transition-state theory on r2SCAN+rVV10 (no better than guessing on published processes) predicts that the initial uptake of (cyclopentadienyl)tris(dimethylamido)hafnium after the inhibitor 3-hexyne (100 Pa; a layer with a one-molecule gap in each cell wherever it stays) on clean Cu(111) surface versus an a-SiO<sub>2</sub> surface with 4.1 OH groups per nm² (precursor at 10 Pa) (remark: this method missed its lab check on sticking probabilities; first steps on ideal surfaces, not a film's selectivity; one patch of a glass that a learned potential made; the slab has a lower form; this approach missed its lab check on selectivity; uptake on Cu(111) is rough) has a log10 of the Cu(111)/SiO<sub>2</sub> uptake rate ratio at 250 °C of -6.6 and a log10 of the Cu(111)/SiO<sub>2</sub> uptake rate ratio at 350 °C of -6.6.